{"formula": "single Ca atom on freestanding single-vacancy (SV) graphene, one C atom removed", "case": "where it lands", "xc": "r2SCAN+rVV10", "remark": "this method missed its lab check", "out-of-plane distance from the center plane of the sheet [Å]": 2.00}
{"formula": "reaction MoI₄* + SiH₃* → MoI₃* + SiH₃I* on the Si-terminated Mo₃Si(110) surface", "xc": "optB88-vdW//rev-vdW-DF2", "remark": "the same calculation in rev-vdW-DF2 missed its lab check; a lower minimum lies just before the saddle; only an estimate, as no saddle converged", "activation energy relative to the separately adsorbed reactants [eV]": 1.06}
{"formula": "Al2O3", "sg": "R-3c", "case": "corundum-type structure, in uniaxial strain normal to (0001), lateral lattice held", "xc": "RPBE", "σ_true (tension, ε = 1.2%) [GPa]": 5.22, "σ_true (tension, ε = 3%) [GPa]": 12.6, "σ_true (tension, ε = 6%) [GPa]": 23.9, "σ_true (tension, ε = 9%) [GPa]": 34.0, "σ_true (tension, ε = 12%) [GPa]": 42.7}
{"formula": "a-Al₂O₃/a-SiO₂ interface with a nearby oxygen vacancy", "case": "1.7 Å into the amorphous SiO2 from interface 1, at a site bonded to 2 Si", "xc": "r2SCAN", "remark": "one site in one model; a metastable level in HSE06; the same calculation in HSE06 missed its lab check", "Fermi level above the amorphous Al₂O₃ VBM at which charge states +1 and 0 have equal formation energy [eV]": 1.50}
{"formula": "InGaZnO₄ with an amorphous structure", "case": "Zn atom (neighbours O at 1.97, 2.00, 2.05 and 2.11 Å; nearest metal In at 2.98 Å; 1.86 Å from the defect) at an O vacancy (charge +2; the missing O was bonded to 1 In, 1 Ga and 2 Zn; nearest metals Zn at 1.9 Å, Ga at 2.4 Å, Zn at 2.5 Å, In at 2.6 Å and Ga at 3.4 Å)", "xc": "HSE06 ΔSCF on r2SCAN geometries", "remark": "not checked against measurements; a learned potential made the glass; includes a lasting rearrangement of the glass; without the cell's charged background, about 0.2 eV higher per unit of positive charge", "Zn 2p XPS binding energy shift vs. the mean over Zn atoms in the defect-free film [eV]": 0.58}
{"formula": "substitutional P on Al sites at the RuAl(110)/TiN(111) interface (Ti-terminated TiN)", "case": "one solute atom per 1.64 nm², matched at 13:21 surface cells, rotated by 11.3°, TiN strained by 1.7% and -1.2%", "xc": "r2SCAN", "remark": "this method missed its lab check; an idealized interface, with no sites tried inside the TiN; the conductor would break within itself first", "Rice-Wang change in work of separation per solute atom, solute on the RuAl fracture surface (negative if embrittling) [eV]": 0.05, "solute-induced change in the work of separation per unit area, with the solute left on the RuAl fracture surface [J/m²]": 0.00}
{"formula": "the reaction CH3C(CH)(O)O* → CH3C(O)O* + CH* on Ru(10-11)", "xc": "RPBE//rev-vdW-DF2", "forward activation barrier from the adsorbed reactant [eV]": 0.23}
{"formula": "reaction BC* → B* + C* on Al/Ni-terminated NiAl(110)", "xc": "r2SCAN+rVV10//rev-vdW-DF2", "remark": "not checked against measurements", "reaction energy E_rxn, non-interacting separate adsorbates [eV]": -0.11}
{"formula": "gaseous SnCl2(PMe3)⁻", "case": "doublet, anion of: dichloro(trimethylphosphine)tin", "xc": "ωB97X-D3(BJ)", "shortest center-to-ligand Sn-Cl distance [Å]": 2.684, "longest Sn(center)–Cl(ligand) distance [Å]": 2.897, "distance between the tin and phosphorus atoms [Å]": 2.618, "angle subtended at Sn by two Cl atoms [°]": 155, "smallest ∠(Cl–Sn–P) [°]": 72, "largest ∠Cl–Sn–P [°]": 83}
{"formula": "reaction ReO₃(OH)(g) + e⁻ → ReO₃⁺(g) + OH⁻(g) + e⁻", "xc": "B2GP-PLYP-D3(BJ)//ωB97X-D3(BJ)", "remark": "not checked against measurements", "0 K thermochemical threshold energy [eV]": 13.18}
{"formula": "reaction chain-C6* → 2 CCC* on Si-terminated tetragonal MoSi2(112)", "case": "chain-C6: a chain of bare carbon atoms", "xc": "harmonic transition-state theory on RPBE//rev-vdW-DF2", "log10(k_f/s⁻¹) at 200 °C": -13.4, "log10(k_f/s⁻¹) at 300 °C": -8.6, "log10(k_f/s⁻¹) at 400 °C": -5.3}
{"formula": "splitting of CH₂C(CH)N* into CH₂CN* and CH* on the TaSi₂(101̄2) surface with silicon as the outermost layer", "xc": "harmonic transition-state theory on rev-vdW-DF2", "remark": "this method missed its lab check on barriers", "log10(k_f/s⁻¹) at 200 °C": 5.9, "log10(k_f/s⁻¹) at 300 °C": 7.2, "log10(k_f/s⁻¹) at 400 °C": 8.1, "lg(k_rev/s⁻¹) at 300 °C, site-normalised, unit coverages": 8.5}